Formula  Space group  System  Functional  Result
NbWMoSe6  Cm  (010)-plane biaxial strain: -3%, cell clamped out of plane  r2SCAN+D3(BJ)  near-Fermi-level density of states (DOS, window half-width ≈ 0.2 eV) 0.398 states/eV per atom; strain energy 17.01 meV atom⁻¹; mean in-plane stress (negative in compression) -4.740 GPa
Cu3In  Fm-3m  -  r2SCAN  near-Fermi-level density of states (DOS, window half-width ≈ 0.2 eV) 0.258 states/eV per atom; mean magnitude of the group velocity on the Fermi surface 12.85 10⁵ m/s
Cu5SnSi  P4/mmm  -1% [110] uniaxial strain  PBEsol  near-Fermi-level density of states (DOS, window half-width ≈ 0.2 eV) 0.286 states/eV per atom; strain energy 0.402 meV atom⁻¹; uniaxial tensile stress (negative in compression) -0.903 GPa
Zr3TaC2N2  R-3m  (0001) plane strained biaxially by -1%  r2SCAN  near-Fermi-level density of states (DOS, window half-width ≈ 0.2 eV) 0.285 states/eV per atom; strain energy 4.130 meV atom⁻¹; mean in-plane stress (negative in compression) -5.447 GPa